First-principles data

## RbAuS2 (Pmmm)
LDA results
cell volume per atom: 26 Å3/atom

## tetragonal CHN (I4mm), at 3 GPa
LDA results
cell volume per atom: 9 Å3/atom